gas-phase protolysis Ru(acac)2(CO)2 + HCl → Ru(acac)Cl(CO)2 + Hacac, Hacac: acetylacetone (enol), acac: acetylacetonate by PBE0-D3(BJ)//ωB97X-D3(BJ) (ωB97X-V for some structures) (remark: the same calculation in ωB97M-V missed its lab check on activation energies) → enthalpy barrier at 298 K with respect to the free reactants on the singlet potential energy surface 65.1 kJ/mol
the gas-phase ligand exchange CoCl2 + SiH2I2 → CoClI + SiH2ClI by ωB97M-V//ωB97X-D3(BJ) (remark: not checked against measurements) → enthalpy of activation at 298 K relative to the separated reactants on the quartet path 12.7 kJ/mol
reaction of SiHBr3 with H2 to form SiH2Br2 and HBr in the gas phase by PBE0-D3(BJ)//ωB97X-D3(BJ) (remark: the same calculation in ωB97M-V missed its lab check on activation energies) → enthalpy barrier at 298 K with respect to the free reactants on the singlet potential energy surface 205.4 kJ/mol
gas-phase exchange SiH2F2 + SiH4 = 2 SiH3F by PBE0-D3(BJ)//ωB97X-D3(BJ) (remark: not checked against measurements) → enthalpy barrier at 298 K with respect to the free reactants on the singlet potential energy surface 155.1 kJ/mol
gas-phase protolytic ligand exchange between NbBr5 and (CH3)2NNH2 forming Nb(CH3N(CH3)NH)Br4 and HBr by PBE0-D3(BJ)//ωB97X-D3(BJ) (remark: the same calculation in ωB97M-V missed its lab check on activation energies) → enthalpy barrier at 298 K with respect to the free reactants on the singlet potential energy surface -21.2 kJ/mol
MoH2Cl2 + BH3 → MoH3Cl + BH2Cl (gas-phase ligand exchange) by r2SCAN-D4//ωB97X-D3(BJ) (remark: not checked against measurements; the saddle lies below the separated products) → enthalpy of activation at 298 K (triplet pathway, from separated reactants) -41.7 kJ/mol
gas-phase reaction Ru(cyclo[CHCHCHCHN])(EtCp) + Si(NH2)4 → Ru(cyclo[CHCHCHCHN])(NHSi(NH2)3) + EtCpH, second reactant: a molecular model of an amino group; surface modeled: silicon nitride; EtCpH: 1-ethylcyclopentadiene by PW6B95-D3(BJ)//ωB97X-D3(BJ) (remark: not checked against measurements; the saddle lies below the separated products; another of the model's groups binds in the highest saddle, which may lie too low) → enthalpy barrier at 298 K with respect to the free reactants on the singlet potential energy surface 193.3 kJ/mol
reaction of SiH2Cl2 with H2 to form SiH3Cl and HCl in the gas phase by PBE0-D3(BJ)//ωB97X-D3(BJ) (remark: the same calculation in ωB97M-V missed its lab check on activation energies) → enthalpy barrier at 298 K with respect to the free reactants on the singlet potential energy surface 198.7 kJ/mol
SiHCl3 + Ga(CH3)3 → SiHCl2CH3 + Ga(CH3)2Cl (gas-phase ligand exchange) by r2SCAN-D4//ωB97X-D3(BJ) (remark: not checked against measurements) → enthalpy barrier at 298 K with respect to the free reactants on the singlet potential energy surface 83.5 kJ/mol
reaction of MoCl4 with H2O2 to form Mo(OOH)Cl3 and HCl in the gas phase by r2SCAN-D4//ωB97X-D3(BJ) (remark: the same calculation in ωB97M-V missed its lab check on activation energies; the saddle lies below the separated products) → enthalpy of activation at 298 K (triplet pathway, from separated reactants) -13.9 kJ/mol
gas-phase Si(CH3)3(N(CH3)2) + CH3CH2OH ⟶ Si(CH3)3(OCH2CH3) + HN(CH3)2 by PBE0-D3(BJ)//ωB97X-D3(BJ) (remark: the same calculation in ωB97M-V missed its lab check on activation energies) → enthalpy barrier at 298 K with respect to the free reactants on the singlet potential energy surface 70.0 kJ/mol
gas-phase protolysis Cu(dmap)2 + N2H4 → Cu(NH2NH)(dmap) + Hdmap, Hdmap: 1-dimethylamino-2-propanol, dmap: 1-dimethylamino-2-propoxide by PW6B95-D3(BJ)//ωB97X-D3(BJ) (remark: the same calculation in ωB97M-V missed its lab check on activation energies; the saddle lies below the separated products) → enthalpy of activation at 298 K (doublet pathway, from separated reactants) 31.0 kJ/mol
gas-phase abstraction Co(EtCp)2 + H → Co(cyclo[C(CH2CH2)CHCHCHCH])(EtCp) + H2 by PBE0-D3(BJ)//ωB97X-D3(BJ) (remark: the same calculation in ωB97M-V missed its lab check on activation energies) → enthalpy of activation at 298 K (triplet pathway, from separated reactants) 27.1 kJ/mol
gas-phase reaction Rh(C2H4)2(acac) + HI → RhH(C2H4)2(acac)I, acac: acetylacetonate by PBE0-D3(BJ)//ωB97X-D3(BJ) (remark: the same calculation in ωB97M-V missed its lab check on activation energies; part of the path wasn't followed, so the barrier may be higher) → enthalpy barrier at 298 K with respect to the free reactants on the singlet potential energy surface -2.4 kJ/mol
vapor-phase oxidative addition (OA) step RhCl(PF3) + HF → RhHClF(PF3) by ωB97M-V//ωB97X-D3(BJ) (remark: this method missed its lab check on activation energies) → enthalpy barrier at 298 K with respect to the free reactants on the singlet potential energy surface 33.9 kJ/mol
gas-phase protolysis MoCp2Cl2 + HCl → MoCpCl3 + CpH by r2SCAN-D4//ωB97X-D3(BJ) (remark: the same calculation in ωB97M-V missed its lab check on activation energies; spin-contaminated; part of the path wasn't followed, so the barrier may be higher) → enthalpy barrier at 298 K with respect to the free reactants on the singlet potential energy surface 98.8 kJ/mol